First-principles data

crystal, symmetry, case, theory, result
barium magnesium iridium oxide Ba3MgIrO6, "R-3c, no. 167", -, r²SCAN, bulk over shear modulus 2.23; longitudinal sound speed 4.94 km/s; transverse sound speed 2.61 km/s; mean sound speed 2.92 km/s; Debye temperature 350 K; minimum lattice thermal conductivity 0.91 W/(m K)
BaHgF6, R-3m, -, r²SCAN, field gradient Vzz (Ba) 1.13 ×10²¹ V/m²; field gradient's asymmetry (Ba) 0.00; quadrupole coupling size (Ba) 6.45 MHz; highest NQR line (Ba) 3.22 MHz; field gradient Vzz (F) 20.5 ×10²¹ V/m²; field gradient's asymmetry (F) 0.19
Co2MgSbO6, "R3, no. 146", -, HSE06, sizes of the largest moments within atomic spheres (Co) 2.58 μB
barium gold arsenide BaAu2As2, "P21/m, no. 11", -, r²SCAN, interband ε2 (0.5 eV) 45; interband ε2 (0.75 eV) 37; interband ε2 (1 eV) 25; interband ε2 (1.25 eV) 15; interband ε2 (1.5 eV) 10; interband ε2 (2 eV) 13
intermetallic La8Ir5Cu, "I-4, no. 82", -, r²SCAN, mean Bader basin volume (La) 22.9 Å³; mean Bader basin volume (Ir) 31.7 Å³; mean Bader basin volume (Cu) 26.7 Å³
yttrium magnesium antimonide Y2MgSb4, "P-4m2, no. 115", Sb-121 Mossbauer data, r2SCAN+rVV10, mean isomer shift against InSb 0.21 mm/s
VRuRh, P63/mmc, 99Ru Mössbauer spectrum, r²SCAN, isomer shift against Ru metal (Ru) -0.05 mm/s; quadrupole coupling (Ru) 0.08 mm/s; field gradient Vzz (Ru) 1.03 ×10²¹ V/m²; field gradient's asymmetry (Ru) 0.00
titanium fluoride TiF4, "P-1, no. 2", -, r2SCAN+rVV10, electron effective mass 27.00 electron masses